Relaxed structures from a DFT study of CH2 adsorbed on Si-terminated tetragonal WSi2(112) precovered with 4.8 CH3 per nm²

They can include metastable forms and reference structures, such as a clean host or a free molecule. Learned potentials proposed many of the starting structures, and made any amorphous part.

A slab (C7H20Si60W24), relaxed in rev-vdW-DF2 with the first 48 atoms held:
111
Lattice="12.8777 0 0 -3.2607 9.6582 0 0 0 25" pbc="T T F"
Si 3.079 3.092 6
Si 9.518 3.092 6
Si -0.154 6.311 6
Si 6.285 6.311 6
Si 3.051 9.531 6
Si 9.49 9.531 6
Si 5.51 2.3 6.67
Si 11.949 2.3 6.67
Si 2.276 5.519 6.67
Si 8.715 5.519 6.67
Si -0.957 8.739 6.67
Si 5.482 8.739 6.67
W 1.479 1.485 7.322
W 7.918 1.485 7.322
W 4.685 4.705 7.322
W 11.124 4.705 7.322
W 1.451 7.924 7.322
W 7.89 7.924 7.322
Si 3.887 0.671 7.973
Si 10.326 0.671 7.973
Si 0.654 3.89 7.973
Si 7.093 3.89 7.973
Si 3.86 7.109 7.973
Si 10.299 7.109 7.973
Si 3.085 3.098 8.643
Si 9.524 3.098 8.643
Si -0.148 6.317 8.643
Si 6.29 6.317 8.643
Si 3.057 9.537 8.643
Si 9.496 9.537 8.643
W 5.493 2.283 9.294
W 11.932 2.283 9.294
W 2.26 5.503 9.294
W 8.699 5.503 9.294
W -0.973 8.722 9.294
W 5.465 8.722 9.294
Si 1.462 1.468 9.946
Si 7.901 1.468 9.946
Si 4.668 4.688 9.946
Si 11.107 4.688 9.946
Si 1.435 7.907 9.946
Si 7.874 7.907 9.946
Si 3.893 0.676 10.616
Si 10.332 0.676 10.616
Si 0.66 3.896 10.616
Si 7.099 3.896 10.616
Si 3.866 7.115 10.616
Si 10.304 7.115 10.616
W 3.085 3.092 11.26
W 9.526 3.096 11.259
W -0.152 6.314 11.258
W 6.287 6.317 11.267
W 3.053 9.535 11.256
W 9.494 9.54 11.26
Si 5.518 2.298 11.886
Si 11.947 2.298 11.893
Si 2.27 5.506 11.891
Si 8.711 5.532 11.884
Si -0.956 8.737 11.883
Si 5.473 8.732 11.991
Si 1.467 1.469 12.767
Si 7.912 1.46 12.798
Si 4.664 4.676 12.792
Si 11.109 4.691 12.757
Si 1.421 7.899 12.787
Si 7.874 7.929 12.779
W 3.905 0.682 13.137
W 0.67 3.905 13.131
W 7.107 3.916 13.14
W 3.844 7.1 13.136
W 10.325 7.122 13.137
W 10.378 0.726 13.189
Si 9.49 3.08 13.841
Si 9.483 9.493 13.849
Si 3.045 3.052 13.866
Si -0.187 6.272 13.863
Si 6.306 6.265 13.866
Si 3.02 9.513 13.862
Si 5.575 2.308 14.502
Si 12.027 2.359 14.514
Si 8.813 5.521 14.51
Si 2.29 5.559 14.524
Si -0.9 8.766 14.502
Si 5.109 8.145 15.063
C 6.328 9.575 15.129
H 9.078 0.702 15.722
H 7.149 9.192 15.766
C 5.582 2.311 16.407
C 12.007 2.354 16.416
C 2.13 5.418 16.419
C 8.759 5.537 16.413
C -0.901 8.754 16.406
H 1.285 4.762 16.674
H 2.106 0.101 16.777
H 4.878 1.571 16.818
H 11.289 1.627 16.822
H 0.138 2.115 16.789
H 6.598 2.086 16.769
H 5.306 3.314 16.771
H -1.133 3.361 16.778
H 8.028 4.816 16.808
H 9.759 5.288 16.805
H 8.498 6.548 16.763
H -1.62 8.027 16.81
H 0.11 8.503 16.768
H 3.048 4.991 16.853
H 1.968 6.409 16.871
C 4.755 7.661 16.863
H 4.622 6.579 16.985
H 3.833 8.154 17.213
H 5.582 7.995 17.508

A slab (C7H20Si60W24), relaxed in rev-vdW-DF2 with the first 48 atoms held:
111
Lattice="12.8777 0 0 -3.2607 9.6582 0 0 0 25" pbc="T T F"
Si 3.079 3.092 6
Si 9.518 3.092 6
Si -0.154 6.311 6
Si 6.285 6.311 6
Si 3.051 9.531 6
Si 9.49 9.531 6
Si 5.51 2.3 6.67
Si 11.949 2.3 6.67
Si 2.276 5.519 6.67
Si 8.715 5.519 6.67
Si -0.957 8.739 6.67
Si 5.482 8.739 6.67
W 1.479 1.485 7.322
W 7.918 1.485 7.322
W 4.685 4.705 7.322
W 11.124 4.705 7.322
W 1.451 7.924 7.322
W 7.89 7.924 7.322
Si 3.887 0.671 7.973
Si 10.326 0.671 7.973
Si 0.654 3.89 7.973
Si 7.093 3.89 7.973
Si 3.86 7.109 7.973
Si 10.299 7.109 7.973
Si 3.085 3.098 8.643
Si 9.524 3.098 8.643
Si -0.148 6.317 8.643
Si 6.29 6.317 8.643
Si 3.057 9.537 8.643
Si 9.496 9.537 8.643
W 5.493 2.283 9.294
W 11.932 2.283 9.294
W 2.26 5.503 9.294
W 8.699 5.503 9.294
W -0.973 8.722 9.294
W 5.465 8.722 9.294
Si 1.462 1.468 9.946
Si 7.901 1.468 9.946
Si 4.668 4.688 9.946
Si 11.107 4.688 9.946
Si 1.435 7.907 9.946
Si 7.874 7.907 9.946
Si 3.893 0.676 10.616
Si 10.332 0.676 10.616
Si 0.66 3.896 10.616
Si 7.099 3.896 10.616
Si 3.866 7.115 10.616
Si 10.304 7.115 10.616
W 3.08 3.096 11.262
W 9.534 3.091 11.303
W -0.154 6.313 11.264
W 6.287 6.329 11.261
W 3.066 9.545 11.267
W 9.487 9.538 11.267
Si 5.509 2.297 11.893
Si 2.272 5.521 11.884
Si 8.704 5.532 11.886
Si -0.954 8.739 11.887
Si 5.482 8.744 11.888
Si 11.95 2.286 11.953
Si 1.474 1.46 12.738
Si 11.142 4.722 12.716
Si 7.875 1.468 12.794
Si 4.639 4.683 12.767
Si 1.417 7.891 12.796
Si 7.871 7.919 12.761
W 3.909 0.684 13.141
W 0.688 3.91 13.149
W 7.076 3.928 13.132
W 3.871 7.124 13.134
W 10.311 7.141 13.14
W 10.34 0.645 13.186
Si 9.379 3.275 13.846
Si 3.036 3.053 13.873
Si -0.19 6.269 13.877
Si 6.232 6.285 13.857
Si 2.997 9.493 13.87
Si 9.501 9.528 13.875
Si 5.454 2.457 14.521
Si 2.327 5.573 14.509
Si 8.595 5.751 14.525
Si 5.485 8.711 14.502
Si -0.895 8.77 14.517
Si -0.509 2.329 14.758
C 10.449 2.269 15.019
H 10.132 1.118 15.087
H 10.173 2.496 16.065
C 5.474 2.374 16.423
C 2.339 5.557 16.413
C 8.612 5.726 16.431
C -0.854 8.663 16.419
C 5.484 8.743 16.408
H 1.222 1.932 16.533
C 0.126 2.026 16.53
H 0.137 8.289 16.722
H 8.459 0.084 16.774
H 4.717 1.678 16.814
H 6.47 2.048 16.763
H 5.289 3.38 16.834
H 1.612 4.843 16.827
H 7.792 5.118 16.842
H 3.349 5.289 16.764
H 9.574 5.321 16.784
H 2.111 6.567 16.788
H 8.526 6.757 16.812
H -1.626 7.981 16.804
H 4.775 8.006 16.811
H 6.494 8.515 16.787
H 2.269 -0.001 16.868
H -0.316 1.132 16.999
H -0.143 2.906 17.14

A slab (C6H18Si60W24), relaxed in rev-vdW-DF2 with the first 48 atoms held:
108
Lattice="12.8777 0 0 -3.2607 9.6582 0 0 0 25" pbc="T T F"
Si 3.079 3.092 6
Si 9.518 3.092 6
Si -0.154 6.311 6
Si 6.285 6.311 6
Si 3.051 9.531 6
Si 9.49 9.531 6
Si 5.51 2.3 6.67
Si 11.949 2.3 6.67
Si 2.276 5.519 6.67
Si 8.715 5.519 6.67
Si -0.957 8.739 6.67
Si 5.482 8.739 6.67
W 1.479 1.485 7.322
W 7.918 1.485 7.322
W 4.685 4.705 7.322
W 11.124 4.705 7.322
W 1.451 7.924 7.322
W 7.89 7.924 7.322
Si 3.887 0.671 7.973
Si 10.326 0.671 7.973
Si 0.654 3.89 7.973
Si 7.093 3.89 7.973
Si 3.86 7.109 7.973
Si 10.299 7.109 7.973
Si 3.085 3.098 8.643
Si 9.524 3.098 8.643
Si -0.148 6.317 8.643
Si 6.29 6.317 8.643
Si 3.057 9.537 8.643
Si 9.496 9.537 8.643
W 5.493 2.283 9.294
W 11.932 2.283 9.294
W 2.26 5.503 9.294
W 8.699 5.503 9.294
W -0.973 8.722 9.294
W 5.465 8.722 9.294
Si 1.462 1.468 9.946
Si 7.901 1.468 9.946
Si 4.668 4.688 9.946
Si 11.107 4.688 9.946
Si 1.435 7.907 9.946
Si 7.874 7.907 9.946
Si 3.893 0.676 10.616
Si 10.332 0.676 10.616
Si 0.66 3.896 10.616
Si 7.099 3.896 10.616
Si 3.866 7.115 10.616
Si 10.304 7.115 10.616
W 3.086 3.1 11.258
W 9.524 3.1 11.258
W -0.147 6.319 11.26
W 6.291 6.319 11.259
W 3.058 9.539 11.259
W 9.497 9.539 11.259
Si 5.509 2.301 11.888
Si 11.948 2.301 11.887
Si 2.276 5.521 11.888
Si 8.715 5.52 11.888
Si -0.957 8.74 11.888
Si 5.481 8.74 11.888
Si 1.454 1.464 12.794
Si 7.891 1.461 12.797
Si 4.66 4.682 12.792
Si 11.099 4.683 12.795
Si 1.426 7.901 12.793
Si 7.865 7.901 12.794
W 3.906 0.691 13.139
W 10.345 0.691 13.139
W 0.673 3.91 13.139
W 7.112 3.91 13.139
W 3.878 7.129 13.14
W 10.317 7.13 13.139
Si 3.046 3.06 13.87
Si 9.483 3.06 13.87
Si -0.187 6.279 13.872
Si 6.25 6.279 13.871
Si 3.017 9.497 13.872
Si 9.458 9.499 13.871
Si 5.553 2.347 14.508
Si 11.989 2.349 14.508
Si 2.322 5.565 14.509
Si 8.758 5.567 14.51
Si -0.913 8.786 14.51
Si 5.528 8.785 14.508
C 5.54 2.342 16.411
C 11.981 2.353 16.411
C 2.316 5.559 16.412
C 8.749 5.557 16.413
C -0.925 8.775 16.413
C 5.521 8.783 16.411
H 2.09 0.125 16.784
H 8.525 0.133 16.774
H 4.811 1.624 16.815
H 11.253 1.637 16.822
H 0.11 2.099 16.78
H 6.545 2.086 16.782
H 5.292 3.353 16.776
H 11.736 3.366 16.77
H 1.595 4.834 16.819
H 8.022 4.837 16.816
H 3.325 5.309 16.777
H 9.756 5.298 16.779
H 2.063 6.567 16.779
H 8.504 6.566 16.783
H -1.653 8.055 16.814
H 4.802 8.057 16.819
H 0.082 8.516 16.78
H 6.531 8.538 16.779
